Computed values

Compound & Case & Method & Remark & Average length of the stretching bonds [angstrom] & Interatomic force constant along the bond axis, from the Cartesian Hessian [eV/Å²] & Contrib. of named motion to band [%] \\
\hline
OH-terminated α-cristobalite SiO2(101) with 4.9 single Si-OH groups per nm² & band of the symmetric C-H stretch of CH2 bonded to two C (mixed with the C-H stretch of CH2 bonded to two C; one mode per cell) at the reacting site after the step O-H* + Ir(MeCp)(chd) → O-Ir(chd)* + MeCpH (chd = 1,3-cyclohexadiene), lateral cell size 1.6 nm² & r2SCAN+rVV10 & the product may have lower forms & 1.097 & 28.6 & 63 \\